HSE06 gives a nearest-neighbor O_C–H_i pair in 4H-silicon carbide (4H polytype, charge 0, spin 1/2, on the quasi-cubic site of C, about C1 symmetry, nucleus: H with 2 Si at 1.55 to 1.74 Å, part of the defect, 1.74 Å from the atom with the most spin) (remark: this charge is never the stable one) a ¹H A-tensor principal component of least magnitude of -22.4 MHz, a median-magnitude eigenvalue of A(¹H) of -76.5 MHz and a strongest principal component of the ¹H hyperfine interaction of -77.6 MHz.